1. W2C (P-31m), Na migration by the interstitial mechanism: DFT-r2SCAN QTAIM charge of Na in the ground-state configuration 0.70 e, m_Na, lowest-energy state 0 μB, defect-induced volume change upon relaxation, lowest-energy state 12.8 Å^3, shortest Na-C distance in the lowest-energy state 2.31 Å, shortest Na-W distance in the lowest-energy state 2.43 Å
2. NbC (Fm-3m), vacancy-mediated Na diffusion, substituting for Nb, as a complex with a vacant Nb site: DFT-r2SCAN QTAIM charge of Na in the ground-state configuration 0.80 e, m_Na, lowest-energy state 0 μB, defect-induced volume change upon relaxation, lowest-energy state -1.5 Å^3, shortest Na-C distance in the lowest-energy state 2.32 Å
3. ZrB2 (P6/mmm), interstitial Na diffusion: DFT-r2SCAN QTAIM charge of Na in the ground-state configuration 0.67 e, m_Na, lowest-energy state 0 μB, defect-induced volume change upon relaxation, lowest-energy state 16.5 Å^3, shortest Na-B distance in the lowest-energy state 2.07 Å, shortest Na-Zr distance in the lowest-energy state 2.15 Å